## AlCu5Zn4 (P4/mmm)
r2SCAN results
mean Cu Bader volume: 13.7 Å³
mean Zn Bader volume: 12.2 Å³
mean Al Bader volume: 7.7 Å³